Calculated properties

Formula; Symmetry; Case; Method; Remark; Result
sapphire (Al2O3); -; lanthanum substitutional on aluminum neighboring a zinc substitutional on aluminum, in its lowest form at each charge; hybrid DFT (HSE06); "the supercell may bias an open shell's anisotropy; not checked against measurements"; "minimum principal component of the elastic dipole tensor for q = 0 (positive = expansive) 26.4 eV; intermediate eigenvalue of the elastic dipole tensor in charge state 0 (positive for lattice expansion) 36.7 eV; largest eigenvalue of the defect force-dipole tensor at charge 0 (positive when the defect expands the lattice) 45.3 eV"
monoclinic HfO2; P2_1/c; tin substitutional on hafnium neighboring a copper interstitial, in its lowest form at each charge; DFT (r2SCAN); not checked against measurements; "lowest of the three principal elastic dipole components, charge -1, Fermi level pinned to the VBM (positive = lattice dilation) 19.8 eV; elastic dipole tensor, middle principal component, q = -1, EF at VBM, positive if the defect expands the lattice 26.9 eV; highest elastic dipole principal value for the defect with charge -1, Fermi level at the top of the valence band (expansion positive) 28.4 eV"
4H-CSi; -; oxygen substitutional on carbon neighboring a titanium substitutional on silicon, in its lowest form at each charge; DFT (r2SCAN); not checked against measurements; "lowest of the three principal elastic dipole components, charge +2, Fermi level pinned to the VBM (positive = lattice dilation) -6.6 eV; elastic dipole tensor, middle principal component, q = +2, EF at VBM, positive if the defect expands the lattice 6.0 eV; highest elastic dipole principal value for the defect with charge +2, Fermi level at the top of the valence band (expansion positive) 13.2 eV"
bixbyite In2O3; Ia-3; carbon substitutional on oxygen neighboring a titanium substitutional on indium, in its lowest form at each charge; hybrid DFT (HSE06); not checked against measurements; "lowest of the three principal elastic dipole components, charge +1, Fermi level pinned to the VBM (positive = lattice dilation) -7.1 eV; elastic dipole tensor, middle principal component, q = +1, EF at VBM, positive if the defect expands the lattice -2.6 eV; highest elastic dipole principal value for the defect with charge +1, Fermi level at the top of the valence band (expansion positive) 0.7 eV"
m-O2Zr; -; magnesium substitutional on zirconium neighboring a titanium substitutional on zirconium, in its lowest form at each charge; DFT (r2SCAN); not checked against measurements; "minimum principal component of the elastic dipole tensor for q = 0 (positive = expansive) -14.0 eV; intermediate eigenvalue of the elastic dipole tensor in charge state 0 (positive for lattice expansion) -6.9 eV; largest eigenvalue of the defect force-dipole tensor at charge 0 (positive when the defect expands the lattice) -0.7 eV"